COSe [R3m, no. 160], ε_biax = +1.5% in the (10-10) plane / r²SCAN+D3(BJ) / frequency of the lowest Γ-point optical mode (negative values denote imaginary frequencies) 83.26 cm^-1
Y2Zn2In [P4/mbm, no. 127] / DFT-PBEsol / frequency of the lowest Γ-point optical mode (negative values denote imaginary frequencies) 66.34 cm^-1
CrFe2Pd [Fm-3m, no. 225] / DFT-PBEsol (remark: not the ground state; doubtful) / frequency of the lowest Γ-point optical mode (negative values denote imaginary frequencies) 147.8 cm^-1
CoCu2Ti4 [R-3m, no. 166] / EAM (force field) (remark: doubtful: it relaxed to a cell whose proportions differ from the given one's by over 8%) / frequency of the lowest Γ-point optical mode (negative values denote imaginary frequencies) 51.78 cm^-1
MoRuSi [P-6m2, no. 187] / MACE-MPA-0 (machine-learned potential) / frequency of the lowest Γ-point optical mode (negative values denote imaginary frequencies) 108.5 cm^-1
Mn3NbFe2 [P4/mmm] / SevenNet-0 (machine-learned potential) (remark: doubtful: it relaxed to a cell whose proportions differ from the given one's by over 8%) / frequency of the lowest Γ-point optical mode (negative values denote imaginary frequencies) 108.6 cm^-1
Fe3Co2Al3 [R3m, no. 160] / MACE-MPA-0 (machine-learned potential) / frequency of the lowest Γ-point optical mode (negative values denote imaginary frequencies) 153.2 cm^-1
C10H10Br2N2 [P-1, no. 2], under an applied pressure of 2 GPa / r²SCAN+D3(BJ) / frequency of the lowest Γ-point optical mode (negative values denote imaginary frequencies) -30.15 cm^-1
InBN2 [R3m] / DFT-r2SCAN / frequency of the lowest Γ-point optical mode (negative values denote imaginary frequencies) 82.68 cm^-1
MnFe3 [P6_3/mmc, no. 194] / DFT-PBEsol (remark: doubtful) / frequency of the lowest Γ-point optical mode (negative values denote imaginary frequencies) 165.7 cm^-1
ordered Mg1.5Cd0.5Ag [P4/mmm, no. 123] / SevenNet-0 (machine-learned potential) (remark: doubtful: it relaxed to a cell whose proportions differ from the given one's by over 8%) / frequency of the lowest Γ-point optical mode (negative values denote imaginary frequencies) 59.34 cm^-1
K2PdS2 [Cmc2_1, no. 36] / PET-OMAD-S (machine-learned potential) / frequency of the lowest Γ-point optical mode (negative values denote imaginary frequencies) 24.41 cm^-1